Pd-Fe compound PdFe8 (I4/mmm) by HSE06 → cell volume per atom 12.7 Å³/atom
Ag-Cu compound AgCu2 (I4/mcm) by HSE06 → calculated VBM–CBM gap 0.00 eV
TaPd (P4/nmm), +3% biaxial strain in the (001) plane by HSE06 → lowest optical phonon frequency at Γ (imaginary shown as negative) 132.7 1/cm
In2CdSiO6 (R-3) by PBEsol → lowest optical phonon frequency at Γ (imaginary shown as negative) 96.28 1/cm, one-third of the trace of the high-frequency dielectric tensor 4.840, polarization-averaged long-wavelength refractive index 2.200
Mg3BN3 (P4/mmm), at 15 GPa by LDA → lowest optical phonon frequency at Γ (imaginary shown as negative) 141.4 1/cm
GaIn3As2PSb (Pm) by PBEsol → cell volume per atom 27.6 Å³/atom
Al5N2P2Sb (R3m), +2.25% uniaxial strain along [11-20] by r²SCAN (remark: doubtful) → E_strain 1.419 meV per atom
AlGaB2N4 (R3m) by r²SCAN → electron effective mass m* 0.41 m0
GeSn2 (P3m1), +4.5% uniaxial strain along [0001] by r²SCAN → cell volume per atom 32.0 Å³/atom
CoTeI (Pmmn), +0.8% uniaxial strain along [100] by PBEsol+DMFT → highest long-lived on-site d-electron moment in the paramagnetic (PM) phase 0.197 μ_B, instantaneous d-shell moment (maximum over sites) 1.358 μ_B, mass enhancement m*/m 1.542
Al3AgP2Se2 (P-4m2) by LDA (remark: doubtful) → direction-averaged hole mass mh (harmonic mean) 0.452 m0
Mg-Zr-In compound MgZrIn6 (P4/mmm) by PET-MAD-S 1.6 (machine-learned potential) → E_form -0.18 eV atom⁻¹
Al5InN4As2 (R3), +2.4% biaxial strain in the (0001) plane by GW (G0W0 from r²SCAN) → calculated VBM–CBM gap 2.02 eV
ordered Sn0.2Ge0.8 (R3m), +1.6% uniaxial strain along [0001] by r²SCAN → lowest optical phonon frequency at Γ (imaginary shown as negative) 40.15 1/cm
MoPd2 (Immm), on the lattice of TiPd2 by SCAN+rVV10 → DOS within ~0.2 eV of EF 0.706 states/eV per atom, average electron speed at the Fermi level 3.612 10⁵ m/s
Ti-Ag compound Ti2Ag (I4/mmm), +2% uniaxial strain along [100] by GAM (remark: without LO-TO splitting) → highest optical phonon frequency at Γ 305 1/cm
Hf4GeC2P (P-6m2) by r²SCAN → a-axis length 3.362 Å, lattice constant c 12.68 Å, ρ_calc 11.26 g/cm^3, mean nearest-neighbour (NN) spacing 2.411 Å
CaPtN (P4/mmm) by r²SCAN → intrinsic resistivity at 300 K 4.5 μΩ cm
Ba2TiSnO6 (Fm-3m), at 6 GPa by HSE06 → calculated min. direct gap 4.944 eV
MgAc2O4 (I4/mmm) by HSE06 → bulk modulus B 142 GPa
ordered Mo0.5W0.5Pt5 (C2/m) by vdW-DF2 → cell volume per atom 17.2 Å³/atom
nitrosyl fluoride (NOF) (P212121), at 1.5 GPa by r²SCAN+D3(BJ) (remark: doubtful: it relaxed to a cell whose proportions differ from the given one's by over 8%) → lowest optical phonon frequency at Γ (imaginary shown as negative) 62.49 1/cm
Ra2SeF2 (I4/mmm) by HSE06 → highest phonon frequency at q = 0 for the cell used in the calculation 280.3 1/cm
Cu-Sn-Bi compound Cu4SnBi (F-43m) by HSE06 → calculated VBM–CBM gap 0.00 eV
ordered Mg0.5Zn0.5Se (R-3m) by PBEsol → polycrystalline shear modulus in the Voigt-Reuss-Hill approximation 35.20 GPa, Young's modulus E in the Hill approximation 90.90 GPa, elastic modulus C11 123.7 GPa, elastic modulus C12 51.80 GPa, elastic modulus C13 42.41 GPa
rock-salt HfC (Fm-3m) by HSE06 → DOS within ~0.4 eV of EF 0.085 states/eV per atom
Sc2TaRu3Si3 (scandium tantalum ruthenium silicide) (Amm2) by LAK → cell volume per atom 15.5 Å³/atom
ReHfS2Te2 (P3m1) by vdW-DF → cell volume per atom 25.9 Å³/atom
ZnLi2SiSe2S2 (C2) by optPBE-vdW → cell volume per atom 21.5 Å³/atom
beta-GaS (P63/mmc), +1.5% uniaxial strain along [0001] by HSE06+D3(BJ) → calculated VBM–CBM gap 2.54 eV; vs experiment: unstrained GaS (P63/mmc): band gap 2.5 eV
Ni-Pd-In compound NiPd2In3 (P-3m1) by HSE06 (remark: without LO-TO splitting) → highest optical phonon frequency at Γ 172 1/cm
SnCsFBr2 (P21/m), at 3 GPa by LDA → calculated VBM–CBM gap 2.65 eV